Simulation summary

a-InGaO (In:Ga = 1:2), O atom (bonded to 2 Ga; 3.29 Å from the defect) at an O vacancy holding two H (charge 0; as two H on metals; the missing O was bonded to 2 In and 1 Ga; nearest metals Ga at 1.9 Å, Ga at 2.7 Å, In at 2.9 Å, Ga at 3.2 Å and In at 3.3 Å) by DFT (r2SCAN) (remark: such values missed their lab check; a learned potential made the glass; the sign means little, as η is near 1) => ¹⁷O quadrupole coupling constant (C_Q) 5.22 MHz, asymmetry parameter η of the electric field gradient tensor 0.92
a-InGaO (In:Ga = 2:1), O atom (bonded to 2 In and 2 Ga; 3.74 Å from the defect) at an O vacancy holding one H (charge -1; as H on metal; the missing O was bonded to 1 In and 2 Ga; nearest metals Ga at 1.8 Å, Ga at 2.0 Å, In at 2.4 Å, Ga at 2.8 Å and In at 3.1 Å) by HSE06 on r²SCAN geometries (remark: such values missed their lab check; a learned potential made the glass; it may ionize in a larger cell; metals trap two of the electrons, and in HSE06 such forms are almost never as stable as charge +1; the sign means little, as η is near 1) => ¹⁷O quadrupole coupling constant (C_Q) -1.54 MHz
a-InGaO (In:Ga = 3:1), O atom (neighbours Ga at 1.86 Å (which has 4 O), Ga at 1.94 Å (5 O), In at 2.23 Å (3 O); 2.61 Å from the defect) at an O vacancy with one H 2.6 Å away (charge -1; as H on metal; the missing O was bonded to 3 In; the metals nearest to the vacant site are In at 1.6 Å, In at 2.2 Å, In at 2.5 Å, In at 2.8 Å and Ga at 3.0 Å) by LAK on r²SCAN geometries (remark: such values missed their lab check; a learned potential made the glass; it may ionize in a larger cell; metals trap two of the electrons, and in HSE06 such forms are almost never as stable as charge +1) => ¹⁷O quadrupole coupling constant (C_Q) 4.73 MHz, asymmetry parameter η of the electric field gradient tensor 0.25
amorphous In-Zn oxide (In:Zn = 1:3), O atom (bonded to 3 In; 3.42 Å from the defect) at interstitial H (charge +1; as a hydroxyl; nearest metals Zn at 2.3 Å, Zn at 2.4 Å, In at 2.6 Å, In at 2.8 Å and In at 2.9 Å) by LAK on r²SCAN geometries (remark: such values missed their lab check; a learned potential made the glass) => ¹⁷O quadrupole coupling constant (C_Q) 4.40 MHz
a-InZnO (In:Zn = 5:1), O atom (bonded to 3 In; to 4 In without the defect; 3.89 Å from the defect) at interstitial H (charge +1; as a hydroxyl; nearest metals Zn at 2.4 Å, In at 2.6 Å, In at 2.7 Å, In at 2.8 Å and Zn at 2.8 Å) by DFT (r2SCAN) (remark: such values missed their lab check; a learned potential made the glass) => ¹⁷O quadrupole coupling constant (C_Q) 3.41 MHz, asymmetry parameter η of the electric field gradient tensor 0.61
a-GaZnO (Ga:Zn = 2:1), O atom (bonded to 3 Ga; 3.46 Å from the defect) at an O vacancy (charge 0; the missing O was bonded to 2 Ga and 1 Zn; nearest metals Zn at 1.3 Å, Ga at 1.6 Å, Ga at 2.8 Å, Ga at 3.2 Å and Ga at 3.5 Å) by LAK on r²SCAN geometries (remark: such values missed their lab check; a learned potential made the glass; includes a lasting rearrangement of the glass) => ¹⁷O quadrupole coupling constant (C_Q) 5.70 MHz
amorphous In-Ga-Zn oxide (In:Ga:Zn = 3:1:1), O atom (bonded to 3 In at 2.09 to 2.15 Å), defect-free, quenched sample 5 by LAK on r²SCAN geometries (remark: such values missed their lab check; a learned potential made the glass) => ¹⁷O quadrupole coupling constant (C_Q) 4.46 MHz
a-InGaZnO (In:Ga:Zn = 1:3:6), O atom (bonded to 1 In, 1 Ga and 1 Zn; 2.32 Å from the defect) at interstitial H (charge -1; as H on metal; nearest metals Zn at 1.7 Å, Zn at 1.7 Å, Ga at 2.9 Å, Zn at 3.1 Å and Ga at 3.4 Å) by LAK on r²SCAN geometries (remark: such values missed their lab check; a learned potential made the glass; usually not the lowest form at this charge) => ¹⁷O quadrupole coupling constant (C_Q) 5.36 MHz
a-InGaZnO (In:Ga:Zn = 2:1:1), O atom (bonded to 3 In and 1 Zn; 3.90 Å from the defect) at an O vacancy (charge 0; the missing O was bonded to 2 In, 1 Ga and 1 Zn; nearest metals Ga at 2.2 Å, Zn at 2.2 Å, In at 2.3 Å, In at 2.6 Å and In at 3.0 Å) by LAK on r²SCAN geometries (remark: such values missed their lab check; a learned potential made the glass; includes a lasting rearrangement of the glass) => ¹⁷O quadrupole coupling constant (C_Q) 1.91 MHz
a-GaZnO (Ga:Zn = 1:1), O atom (bonded to 2 Ga and 1 Zn; 2.87 Å from the defect) at interstitial H (charge -1; as H on metal; nearest metals Zn at 1.6 Å, Ga at 2.1 Å, Ga at 2.4 Å, Zn at 3.0 Å and Zn at 3.1 Å) by HSE06 on r²SCAN geometries (remark: such values missed their lab check; a learned potential made the glass; usually not the lowest form at this charge) => ¹⁷O quadrupole coupling constant (C_Q) 4.66 MHz
amorphous In-Ga-Zn oxide (In:Ga:Zn = 1:4:1), O atom (bonded to 1 In and 2 Ga; 2.88 Å from the defect) at an O vacancy holding one H (charge -1; as H on metal; the missing O was bonded to 1 In and 3 Ga; nearest metals Ga at 1.8 Å, Ga at 2.0 Å, In at 2.5 Å, Ga at 2.5 Å and Ga at 3.1 Å) by DFT (r2SCAN) (remark: such values missed their lab check; a learned potential made the glass; metals trap two of the electrons, and in HSE06 such forms are almost never as stable as charge +1) => ¹⁷O quadrupole coupling constant (C_Q) 6.21 MHz, asymmetry parameter η of the electric field gradient tensor 0.57
a-InGaZnO (In:Ga:Zn = 3:2:1), O atom (bonded to 2 In, 1 Ga and 1 Zn at 1.98 to 2.11 Å), quenched sample no. 8, free of defects by LAK on r²SCAN geometries (remark: such values missed their lab check; a learned potential made the glass) => ¹⁷O quadrupole coupling constant (C_Q) 4.00 MHz